{"formula": "amorphous Si₃N₄ with one added Mn atom", "case": "charge state 0, averaged over the lowest-energy site in each cell", "xc": "r²SCAN", "remark": "this method missed its lab check; a learned potential made the glass; the guest binds to a flaw of the glass in some cells", "distance from Mn to its nearest atom [Å]": 2.01}
{"formula": "reaction Hf(N(CH3)2)2Cp(NH)* → Hf(HN(CH3)2)(N(CH3)2)CpN* on Hf/N-terminated HfN(100)", "xc": "r2SCAN+rVV10//rev-vdW-DF2", "remark": "this method puts whole depositions too far uphill", "reaction energy (each species adsorbed separately) [eV]": 0.76}